Computed values

crystal; space group; case; functional; calculated lowest direct band-gap energy E_dir [eV]
(100)-oriented BaCdBiF surface; P4/nmm; film 6.9 angstroms in thickness; HISS+SOC; 0.610
ordered In0.5Ga0.5P0.75As0.25; P3m1; -; HISS; 1.242
(110)-oriented Ta2Se3 surface; P21/m; film 5.9 angstroms in thickness; HSE06; 0.366
SrSiV2O8; P-3; -; rVV10; 3.105